Simulation summary

| Formula | Space group | Theory | Result |
|---|---|---|---|
| silver gold antimonide Ag6AuSb | P4/mmm, tetragonal | r²SCAN | elastic stiffness constant C11 143 GPa; elastic stiffness constant C12 70.4 GPa; elastic stiffness constant C13 85.9 GPa; elastic stiffness constant C33 119 GPa; elastic stiffness constant C44 31.1 GPa; elastic stiffness constant C66 8.7 GPa |
| CuMnSbS4 | Imma, orthorhombic | r²SCAN | elastic stiffness constant C44 42.2 GPa; elastic stiffness constant C55 41.9 GPa; elastic stiffness constant C66 17.2 GPa |
| zinc scandium chromium sulfide ZnScCrS4 | Imma, orthorhombic | r²SCAN | elastic stiffness constant C44 48.4 GPa; elastic stiffness constant C55 43.5 GPa; elastic stiffness constant C66 29.8 GPa |
| Cs2Cu3SnF12 | P21/c | r²SCAN | elastic stiffness constant C46 -4.3 GPa |
| yttrium iridium iodide Y6IrI10 | P-1, triclinic | r2SCAN+rVV10 | elastic stiffness constant C44 13.5 GPa; elastic stiffness constant C55 13.2 GPa; elastic stiffness constant C66 13.2 GPa; elastic stiffness constant C14 0.4 GPa; elastic stiffness constant C15 0.1 GPa; elastic stiffness constant C16 -0.7 GPa |
| intermetallic Y3Zn9In2 | Immm, orthorhombic | r²SCAN | elastic stiffness constant C11 148 GPa; elastic stiffness constant C12 68.9 GPa; elastic stiffness constant C13 30.1 GPa; elastic stiffness constant C22 96.0 GPa; elastic stiffness constant C23 60.2 GPa; elastic stiffness constant C33 154 GPa |
| AuIr2S4 | Fd-3m | r²SCAN | elastic stiffness constant C11 165 GPa; elastic stiffness constant C12 111 GPa; elastic stiffness constant C44 35.8 GPa |
| LaMg9Pd3 | C2/m | r²SCAN | elastic stiffness constant C44 40.0 GPa; elastic stiffness constant C55 13.5 GPa; elastic stiffness constant C66 23.3 GPa; elastic stiffness constant C15 -1.7 GPa; elastic stiffness constant C25 -4.7 GPa; elastic stiffness constant C35 0.7 GPa |
| lanthanum palladium platinum silicide La2PdPtSi4 | Amm2, orthorhombic | r²SCAN | elastic stiffness constant C44 69.9 GPa; elastic stiffness constant C55 70.5 GPa; elastic stiffness constant C66 53.8 GPa |
| intermetallic Nb2CoIrSn2 | Pm, monoclinic | r²SCAN | elastic stiffness constant C11 279 GPa; elastic stiffness constant C12 125 GPa; elastic stiffness constant C13 127 GPa; elastic stiffness constant C22 276 GPa; elastic stiffness constant C23 125 GPa; elastic stiffness constant C33 278 GPa |
| LiErP4O12 | C2/c, monoclinic | r²SCAN | elastic stiffness constant C11 133 GPa; elastic stiffness constant C12 37.1 GPa; elastic stiffness constant C13 38.4 GPa; elastic stiffness constant C22 144 GPa; elastic stiffness constant C23 9.7 GPa; elastic stiffness constant C33 120 GPa |
| sodium calcium tantalum oxide Na2Ca2Ta3O10 | I4/mmm, tetragonal | r²SCAN | elastic stiffness constant C11 332 GPa; elastic stiffness constant C12 56.5 GPa; elastic stiffness constant C13 62.9 GPa; elastic stiffness constant C33 195 GPa; elastic stiffness constant C66 50.3 GPa |